Computed values

| crystal | symmetry | system | method | remark | net spin moment of the cell [μB] | largest spin moment on one atom [μB] |
|---|---|---|---|---|---|---|
| beta-Si₃N₄ | - | Al replacing Si, 1 out of 12 | r²SCAN+rVV10 | doubtful: the moment doesn't fit the electron count, so bands are partly filled on this k-mesh | 0.777 | 0.157 |
| Ge3SiC | R3m | Al substituting for Si (site 1 of 2), 1 in 8 | DFT (PBEsol) | doubtful | 0.299 | 0.015 |